First-principles data

Q: What does r²SCAN give for rhombohedral LaCu9Ag2 in R-3m, rhombohedral?
A: The ε1 at 633 nm is -9.4 and the ε2 at 633 nm is 14.